First-principles data

formula	theory	energy change ΔE on giving off solid Lu [eV/atom]
half-Heusler LuPdSb	r²SCAN	2.65